MoOCl4 adsorbed on CH3-precovered Mo(321) with 7.2 CH3 per nm², surface cell area 1.11 nm² by optB88-vdW//rev-vdW-DF2 (remark: the same calculation in rev-vdW-DF2 missed its lab check on clean surfaces; the layer rearranges into a higher form than its reference, and a lower one may exist; the search may have missed a lower arrangement of the layer) -> energy of adsorption (negative = exothermic) -3.03 eV
monoclinic hafnium oxide [#14], Lu_Hf-Cu_i complex, charge +1, spin 1/2, about C1 symmetry, nucleus: Hf with 7 O at 2.05 to 2.24 Å and 1 Cu at 2.55 Å, 2.55 Å from the atom with the most spin by HSE06 (remark: hardly checked against measurements for such a metal; the isotropic part lacks core polarization) -> ¹⁷⁷Hf Fermi contact hyperfine interaction -5.70 MHz, axial part (A∥ − A_iso)/2 of the ¹⁷⁷Hf hyperfine tensor -0.31 MHz